Calculated properties

AgCNS (space group Pnnm), biaxial ε$_{∥}$ = +1.5%, (001) plane
functional: r²SCAN+D3(BJ)+SOC
energy relative to the unstrained structure: 1.084 meV atom⁻¹
mean biaxial stress (tension positive): 0.585 GPa

GeSiN$_{2}$O (space group Cm), biaxial ε$_{∥}$ = +0.5%, (001) plane
functional: DFT (r2SCAN)
energy relative to the unstrained structure: 0.444 meV atom⁻¹
mean biaxial stress (tension positive): 1.416 GPa